Calculated properties

r2SCAN+rVV10 predicts that the etch step (*N)2(*NH)ZrF + H2O(g) → (*N)2ZrF(OH)···*NH2 (H2O adding across the Zr-N back bond (to *NH); Zr in place of the reacting Si atom; the site also has a dative bond to *NH) on (0001)-oriented β-Si3N4 covered by NH2 and NH species at respective areal densities of 6.0 and 6.0 per nm² (cell area 1.50 nm²) has a Zr-O distance at the transition state (a bond that the reaction forms) of 2.26 Å, a N-H distance at the transition state (a bond that the reaction forms) of 1.44 Å, a scissile O–H bond length in the transition structure of 1.10 angstrom and a TS imaginary frequency (lower bound) of 451 cm-1.